DFT results

## BaGdNbO6Sr (space group F-43m)
r2SCAN meta-GGA results
volume: 15.2 Å^3/atom

## ordered NiAs0.75P1.25 (space group R3)
DFT (PBEsol) results
magnetization M: 0.00 μB/atom